At the harmonic transition-state theory on r²SCAN+rVV10//rev-vdW-DF2 level, dissociation of adsorbed AlH₂Cl into AlH₂* and Cl* on Al-terminated Ni₂Al₃(10-11) (remark: the same calculation in rev-vdW-DF2 missed its lab check on barriers) shows a log10(kf/s⁻¹) at 200 °C of 11.2, a log10(kf/s⁻¹) at 300 °C of 11.4, a log10(kf/s⁻¹) at 400 °C of 11.6, a 300 °C reverse rate constant per site at unit coverages, log10(k/s⁻¹) of 9.9 and a log10 of the reactive sticking coefficient at 300 °C of 0.0.
At the harmonic transition-state theory on RPBE//rev-vdW-DF2 level, the reaction Ni(Me-amd)2* → Ni(CH3NC(CH3)NCH2)(Me-amd)* + H* on Ni/Si-terminated NiSi(111) precovered with 7.8 Ni per nm² (1.54 nm² cell, Me-amd: N,N'-dimethylacetamidinate) (remark: the surface itself rearranges; may be too fast, as any rise to the separated fragments isn't counted) shows a log10(kf/s⁻¹) at 200 °C of -1.0, a log10(kf/s⁻¹) at 300 °C of 1.1, a log10(kf/s⁻¹) at 400 °C of 2.6 and a log10 of the reactive sticking coefficient at 300 °C of -0.5.